Computed values

Task: estimate the RPBE+D3(BJ) result for the (111) surface of vacancy-ordered double perovskite Cs₂PbCl₆ (12.5-Å-thick slab).
Answer: theoretical energy band gap 1.6 eV